Computed values

Calculations on ZrAuGe$_{2}$ in P4/mmm with DFT (PBEsol) yield a volume per atom of 17 Å^3/atom.